r²SCAN+D3(BJ)-ATM gives BeZn3S3Se (space group R3m, #160) a me* of 0.21 m_0.